DFT results

Within PBE0-D3(BJ)/SMD//B3LYP-D4, Nb–N bond scission in NbO(OH)2-NHNbO(OH)2 (oxidized Nb nitride surface cluster) by aqueous H2O2 with retention of the O–O bond (3 further explicit waters, etchant at 1 mol/L, a path on which the metal first binds the new group) (remark: this method missed its lab check; in ωB97M-V/SMD it lies below a neighboring minimum, so is no barrier from that side; includes the metal's uptake of water; the metal may hold too few waters; forms with a further bridge, which can be much lower, were left out) is found to have a Gibbs energy of the second transition state relative to the separated reactants (H transfer, 25 °C) of -39.0 kJ/mol.

Within RPBE, interfacial Ta in the Cu(111)/N-TiN(111) coincidence interface (N-terminated TiN) (one solute atom per 0.66 nm², matched at 4:3 surface cells, rotated by 30°, TiN strained by -2.4% and -2.4%) (remark: not checked against measurements; an idealized interface, with no sites tried inside the TiN; the two sides sheared, so it depends on the coverage) is found to have a segregation energy from a substitutional site in bulk Cu (negative if bound) (most stable site) of -2.67 eV.

Within r2SCAN, a Ga atom (bonded to 4 O; 3.20 Å from the defect) at an O vacancy holding one H (charge +1; as H on metal; the missing O was bonded to 2 In, 1 Ga and 1 Zn; nearest metals In at 2.1 Å, Zn at 2.2 Å, Ga at 2.2 Å, In at 2.8 Å and Ga at 3.3 Å) in amorphous InGaZnO4 (cooled at 3 K/ps) (remark: not checked against measurements; a learned potential made the glass; includes a lasting rearrangement of the glass; without the cell's charged background, about 0.2 eV higher per unit of positive charge; with the core hole its sign may differ) is found to have an initial-state Ga 1s binding-energy shift (relative to its element's mean in the defect-free film) of 0.23 eV and an initial-state Ga 1s binding-energy shift (relative to the same atom without the defect) of 0.24 eV.

Ru on Al's site in α-Al2O3 (R-3c) (charge -1, atom: O with 3 Al at 1.80 to 1.92 Å and 1 Ru at 2.07 Å, 2.1 Å from the defect) was studied in r2SCAN, where its Bader charge of O (ground state) equals -1.56 e and its change in the Bader charge of O (from the perfect crystal) equals 0.11 e.

Within PW6B95-D3(BJ)//ωB97X-D3(BJ), the gas-phase ligand exchange Cu(Me-amd) + AlH3 → CuH + AlH2(Me-amd) (Me-amd: N,N'-dimethylacetamidinate) (remark: not checked against measurements) is found to have a reaction enthalpy at 298 K of -154.7 kJ/mol.

Re_i in diamond cubic elemental silicon (charge -1, spin 1, about Td symmetry, nucleus: Si with 4 Si at 2.36 Å, 6.08 Å from the atom with the most spin, mean of 24 alike) was studied in DD-PBE0 on HSE06 geometries (remark: sensitive to the k-mesh), where its net spin on the atom (in its Voronoi cell) equals 0.006 electrons.

Within HSE06 ΔSCF on r2SCAN+rVV10 geometries, a C atom (in C5H7HfO2; bonded to H, 2 C and Hf; one of 5 alike) of the adsorbed product of the step O-Hf(C5H5)(NMe2)(OH)* + H2O → O-Hf(C5H5)(OH)2* + HNMe2 (earlier: HfCp(NMe2)3 binds at O-H and loses NMe2 as HNMe2, then H2O replaces the grafted group's NMe2 with OH, releasing HNMe2) on α-cristobalite SiO2(101) slab with single (Q3) silanols at a coverage of 4.9 nm⁻² (coverage 0.61 per nm²) (remark: not checked against measurements; the product may have lower forms) is found to have a core-level C 1s binding-energy shift (relative to C bonded to H, 2 C and Hf in gaseous HfCp(NMe2)3) of 0.62 eV.

LaPdPb (P-62m) (r2SCAN structure) was studied in r2SCAN + spin-orbit coupling + Boltzmann transport with a constant mean free path (remark: the same calculation in r2SCAN missed its lab check; so anisotropic that a polycrystal's value can lie far from the mean), where its apparent carrier density from the size of the mean Hall coefficient at 295 K equals 1.16 ×10²² cm⁻³ and its Hall mobility at 295 K per nm of mean free path equals 1.34 cm²/(V s).

Within PBEsol, Si_Ti in a stack of (010)-oriented m-HfO2 between (001)-oriented TiN electrodes (in the electrode's outer plane at interface 1, at a site bonded to 5 N + 1 O, 9.4×10¹³ per cm²) (remark: one site in one model) is found to have a Bader charge of the Si atom of 2.98 e.

Within r2SCAN, Gd-substituted GaN in the layered hexagonal phase, kept flat, with Gd at 16.7% cation-site occupancy (clamped to the wurtzite phase's (0001) plane at -3% biaxial strain, one quasi-random Ga40Gd8N48 cell) (remark: the same calculation in HSE06 missed its lab check; 4f levels left out) is found to have a theoretical band gap (counting any defect levels) of 1.5 eV.

Within r2SCAN+rVV10, EtCOOH adsorbed on amorphous Si2N2O with 1.7 NH2, 3.4 OH and 3.4 NH per nm² (coverage 0.85 per nm², intact) (remark: not checked against measurements; one small patch, and a learned potential made the glass; the surface is metastable, as it has a lower form) is found to have an adsorption energy (negative if bound) of -0.99 eV.

the gas-phase oxidative addition Rh(EtCp) + SiH2Cl2 → Rh(SiH2Cl)(EtCp)Cl was studied in PBE0-D3(BJ)//ωB97X-D3(BJ) (remark: the same calculation in ωB97M-V missed its lab check on transition metals' reaction enthalpies), where its reaction enthalpy at 298 K equals -187.0 kJ/mol.

Within r2SCAN on r2SCAN+rVV10 geometries, a surface Al atom (bonded to 6 Ni and 2 Al, and to N of the adsorbate; 0.3 Å above the adsorbate-free surface's top heavy atom) beside intact adsorbed NMe3 on clean NiAl(110) (coverage 1.08 per nm²) is found to have a Bader charge of Al (ground state) of 1.68 e and a Bader charge of Al (with the core hole, counting its charge) of 0.27 e.

The reaction HfI4 → HfI3* + I* on pristine Mo(110) (1.12 nm² cell) was studied in RPBE//r2SCAN+rVV10 (remark: not checked against measurements; the path is probably at a poor site), where its reaction energy (from the separated reactants to the adsorbed products, with the surface annealed) equals -2.81 eV.

the dissociation of an isolated ReO3H molecule into ReO2H and O⁻ upon capture of a free electron was studied in B2GP-PLYP-D3(BJ)//ωB97X-D3(BJ) (remark: not checked against measurements; a ground state's spin is unsure), where its thermochemical threshold energy at 0 K equals 5.58 eV.

Within ωB97M-V//ωB97X-D3(BJ), the gas-phase protolysis MoOCl4 + CH3CH(CH3)OH → MoO(CH3CH(CH3)O)Cl3 + HCl (remark: this method missed its lab check on activation energies) is found to have an activation enthalpy at 298 K (from separated reactants, singlet path) of -6.7 kJ/mol.

Within a collision-limit estimate on r2SCAN-D4//PBE0-D3(BJ), the gas-phase reaction Ti(MeCp)(NMe2)3 → Ti(MeCp)(NMe2)2 + NMe2 (remark: not checked against measurements) is found to have a log10 of an upper bound on the high-pressure rate constant in s⁻¹ (200 °C) of -9.7, a log10 of an upper bound on the high-pressure rate constant in s⁻¹ (300 °C) of -4.5 and a log10 of an upper bound on the high-pressure rate constant in s⁻¹ (400 °C) of -0.8.

hexagonal YMgTl (P-62m, #189) (r2SCAN structure) was studied in LAK + Boltzmann transport with a constant mean free path (remark: the same calculation in r2SCAN missed its lab check; the mean Hall coefficient's sign depends on the scattering that is assumed; so anisotropic that a polycrystal's value can lie far from the mean), where its ordinary weak-field Hall coefficient at 295 K (negative if electron-like) (field along a) equals -60.1 ×10⁻¹⁰ m³/C, its ordinary weak-field Hall coefficient at 295 K (negative if electron-like) (field along c) equals 92.8 ×10⁻¹⁰ m³/C and its ordinary weak-field Hall coefficient at 295 K (negative if electron-like) (averaged over directions) equals -9.18 ×10⁻¹⁰ m³/C.

Within PBEsol on HSE06 geometries, Ga on Sn's site in rutile SnO2 (P42/mnm) (charge 0, spin 1/2, about C2v symmetry, nucleus: Sn with 6 O at 2.05 to 2.09 Å, 4.84 Å from the atom with the most spin, mean of 4 alike) is found to have a net spin on the atom (in its Voronoi cell) of 0.000 electrons.

Within HSE06 ΔSCF on r2SCAN+rVV10 geometries, a surface Hf atom (bonded to 6 O and H; 1.6 Å below the adsorbate-free surface's top heavy atom; one of 2 alike) beside intact adsorbed SiH3(NiPr2) on hydroxylated (-111) surface of monoclinic HfO2 with 2.3 terminal and 2.3 bridging OH groups per nm² (coverage 0.76 per nm²) (remark: its lab check passed, but had no case like this; its calibration, in a metal, may not carry over; less sure for a transition metal in a compound) is found to have a core-level Hf 4f7/2 binding energy (from the vacuum level of the adsorbate-free surface, calibrated to one measured line) of 21.37 eV.

the gas-phase dissociation Ir(OH)2 → Ir(OH) + OH was studied in ωB97M-V//ωB97X-D3(BJ) (remark: not checked against measurements; a ground state's spin is unsure; spin-contaminated), where its bond dissociation energy at 0 K equals 3.91 eV.

Within PBE0-D3(BJ)/SMD//B3LYP-D4, the cleavage of the Si–O bond by HF in water for the SiF3-OSiH3 cluster model of SiO2 (3 further explicit waters, etchant at 1 mol/L, associative path) (remark: this method missed its lab check) is found to have a Gibbs energy of the fourth transition state relative to the separated reactants (Si-O breaks and H transfer, 25 °C) of 31.3 kJ/mol and a Gibbs energy of the product complex relative to the separated reactants (25 °C) of 6.9 kJ/mol.

LaPdO3 (Pnma) (r2SCAN structure, axes c < a < b) was studied in PBEsol, where its ballistic conductance per area (across the (001) plane) equals 0.480 ×10¹⁵ S/m², its ballistic conductance per area (across the (100) plane) equals 0.508 ×10¹⁵ S/m², its ballistic conductance per area (across the (010) plane) equals 0.218 ×10¹⁵ S/m², its ballistic conductance per area (across the (110) plane) equals 0.422 ×10¹⁵ S/m², its ballistic conductance per area (across the (101) plane) equals 0.422 ×10¹⁵ S/m² and its ballistic conductance per area (across the (011) plane) equals 0.403 ×10¹⁵ S/m².

the Σ3 (110)/(114)[1-10] asymmetric tilt grain boundary in diamond-cubic C was studied in PBEsol (remark: not checked against measurements; may depend on the cell's size), where its work of separation equals 8.82 J/m².